r2SCAN molecular dynamics run on Si0.5Ge0.5(100)-(2×1), with one H on each dimer atom, then modified (added HF: 3.3 per nm²), recoil ejection of GeH2 from the surface, kick along the outward normal to the group GeH2 as a whole, which has 2 Ge-Si bonds to the surface and whose Ge lies 3.16 Å below the highest atom, 1.22 nm² cell at 0 K, one trajectory after a recoil of 6.368 eV finished: rise of the GeH2 (at 309.34 fs) = 3.5 Å, rise of the GeH2 (at 405.34 fs) = 4 Å, rise of the GeH2 (at 510.34 fs) = 4.5 Å, rise of the GeH2 (at 627.34 fs) = 5 Å